Computed values

La2Mg5Zn3 (C2), on the lattice of La2Zn3Ag5 by v2-sregTM -> density of states N(E) averaged over approximately EF ± 0.2 eV 0.669 states/eV per atom
CaInSn (#194), at 1.5 GPa by DFT-LDA -> density of states N(E) averaged over approximately EF ± 0.2 eV 0.346 states/eV per atom
ScNb2Al4 (I4/mmm), on the lattice of LuNb2Al4 by PBEsol+SOC -> density of states N(E) averaged over approximately EF ± 0.2 eV 0.491 states/eV per atom
TiOsFeAl (F-43m), +3.6% biaxial strain in the (001) plane, other dimensions held by WC -> density of states N(E) averaged over approximately EF ± 0.2 eV 0.772 states/eV per atom, average vF 2.430 10⁵ m/s, spin polarization near the Fermi level -79.60 %, highest spin moment of any atom 1.130 Bohr magnetons
CaZnBiSb (I4/mmm) by r²SCAN+SOC -> density of states N(E) averaged over approximately EF ± 0.2 eV 0.155 states/eV per atom
RhSn2 (I4/mcm), +2% biaxial strain in the (001) plane by r2SCAN meta-GGA -> density of states N(E) averaged over approximately EF ± 0.2 eV 0.355 states/eV per atom, half-trace of the in-plane stress tensor (compression negative) 4.273 GPa
Co₃PtGe₄ (#12), on the lattice of Co3NiGe4 by r²SCAN+rVV10 -> density of states N(E) averaged over approximately EF ± 0.2 eV 0.388 states/eV per atom
Ti (titanium) (#166), +1.6% uniaxial strain along [1-100], other dimensions held by AM05 -> density of states N(E) averaged over approximately EF ± 0.2 eV 1.303 states/eV per atom, average vF 2.659 10⁵ m/s
Mo₃Pt₅ (#25), +3.6% uniaxial strain along [100] by HISS -> density of states N(E) averaged over approximately EF ± 0.2 eV 0.570 states/eV per atom
Fe₅Co₃NiPd (#8) by DFT (PBEsol) -> density of states N(E) averaged over approximately EF ± 0.2 eV 0.819 states/eV per atom, spin polarization near the Fermi level -62.36 %, highest spin moment of any atom 2.766 Bohr magnetons
EuAg₂Si₂ (#139), +0.8% biaxial strain in the (110) plane by DFT (PBEsol) -> density of states N(E) averaged over approximately EF ± 0.2 eV 1.414 states/eV per atom, spin polarization near the Fermi level 80.38 %, highest spin moment of any atom 6.456 Bohr magnetons, energy difference ΔE with respect to the unstrained lattice 1.130 meV per atom, half-trace of the in-plane stress tensor (compression negative) 1.341 GPa
TaVGe (#74), -1.6% uniaxial strain along [100] by DFT (PBEsol) -> density of states N(E) averaged over approximately EF ± 0.2 eV 0.711 states/eV per atom, energy difference ΔE with respect to the unstrained lattice 2.712 meV per atom, applied uniaxial stress (σ > 0 for tension) -3.785 GPa